Calculated properties

[PBEsol on HSE06 geometries] SiO2 layer on the 4H-SiC(1-100) surface, Si dangling bond (backed by three C) (charge 0; spin moment 1 μB; 0.4 Å into the 4H-SiC from the interface; nearest its centre are Si at 0.0 Å, C at 1.9 Å and C at 1.9 Å) in a stack (remark: atoms' shifts narrowly missed their lab check; one small model of the interface): defect-induced initial-state Si 2p binding-energy shift averaged over 5 atoms 3.1 Å from the defect center = 0.00 eV, change in initial-state Si 2p binding energy caused by the defect at one atom 3.3 Å from its centre = 0.01 eV, change in initial-state O 1s binding energy caused by the defect at one atom 3.4 Å from its centre = 0.05 eV, defect-induced initial-state C 1s binding-energy shift averaged over 2 atoms 3.5 Å from the defect center = 0.01 eV